Computed values

| compound | space group | case | functional | remark | result |
|---|---|---|---|---|---|
| Pd2Sn4Sb | R-3m | (0001) surface, 9.5 Å film | GGA-PBEsol | - | D(E) averaged from about 0.2 eV below to about 0.2 eV above EF 0.464 states/eV per atom |
| BaMnF6 | R-3m | - | AM05 | - | largest on-site spin moment 2.611 μB |
| Cu2Mg3PdY3 | P-62m | - | vdW-DF2 | - | D(E) averaged from about 0.2 eV below to about 0.2 eV above EF 1.004 states/eV per atom |
| PtS | P4_2/m | S-site Ge, 1 out of 16 | MACE-MPA-0 (machine-learned potential) | - | energy of substitution 0.5 eV |
| Cd6SSe3Te2 | Cm | - | r²SCAN | - | calculated max. energy gap near EF 0.984 eV; calculated electronic gap between occupied and empty levels 0.984 eV |
| eulytite (Bi4O12Si3) | - | Si-site Zn, 1 out of 6 | GGA-PBEsol | - | net spin magnetisation per cell 1.998 μB; largest on-site spin moment 0.148 μB |
| Y3Rh2Au3 | P-62m | - | HSE | - | calculated band gap 0.0 eV |
| RbScTe2 | P6_3/mmc | (11-20) surface, d_slab = 6.4 Å | HISS+SOC | - | ionization potential 4.6 eV |
| Cu2S2SeSi | Imm2 | (010) surface, d_slab = 11.0 Å | r²SCAN | - | surface energy 0.4 J/m2 |
| La2N2Zn | I4/mmm | Zn-site Al, 1 out of 5 | r²SCAN | - | D(E) averaged from about 0.4 eV below to about 0.4 eV above EF 0.254 states/eV per atom |
| Sc5HfZn6 | - | (010) film, about 14 Å thick ({110} on the underlying cubic axes) | HSEsol | - | calculated band gap 0.0 eV |
| AuCu3Li16 | I4/m | - | WC | doubtful: it includes the strain energy of another functional's geometry | E_f 0.0 eV per atom |
| Ag2MgSiTe4 | I-42m | Ag-site Au, 1 out of 8 | HSE | - | calculated max. energy gap near EF 1.284 eV; calculated electronic gap between occupied and empty levels 1.284 eV |
| AgTi2 | I4/mmm | - | HISS | - | D(E) averaged from about 0.4 eV below to about 0.4 eV above EF 0.402 states/eV per atom |
| RuSe2Zr6 | P-62m | - | HSE12s | - | Debye temperature from elastic constants 367.0 K |
| VPt | P4/mmm | (101) surface, 15.4 Å film | GGA-PBEsol | - | work function Φ 5.1 eV |
| B2Fe6Si | Immm | neutral Fe-site vacancy (3-fold site), supercell size: 36 atoms, reference: pure elements | HSE | doubtful: it includes the strain energy of another functional's geometry | ΔEf 1.1 eV |
| SrMg2Rh2 | P4/mbm | (100) surface, 11.6 Å film | WC | - | D(E) averaged from about 0.2 eV below to about 0.2 eV above EF 0.622 states/eV per atom |
| Al4As3Ga2N3 | P3m1 | Al-site Hg (next to 4 As), 1 out of 12 | r²SCAN+SOC | - | energy of substitution 1.7 eV |
| S7SeSn3Zr | P3m1 | neutral Li at an interstitial site, supercell size: 36 atoms, reference: pure elements | rVV10 | - | ΔEf -1.7 eV |
| CsLaTe2 | R3m | S substituting for Te (site 1 of 2), 1 in 14 | BLYP | - | calculated max. energy gap near EF 1.875 eV; calculated electronic gap between occupied and empty levels 1.875 eV |
| Sc3Se2S | Immm | (100) surface, 5.6 Å film | LDA | doubtful: it includes the strain energy of another functional's geometry | surface energy 1.1 J/m2 |
| AsCaMg2Sb | P3m1 | (11-20) surface, d_slab = 9.0 Å | LDA | - | calculated band gap 1.1 eV |
| Ta2AuAl | - | (110) film, about 8 Å thick, with In for the outermost Al | GGA-PBEsol | - | average nearest-neighbor distance 2.746 Å; thickness excluding van der Waals radii 7.093 Å; first-neighbor distance from a substitutional site to the film's host atoms 2.897 Å |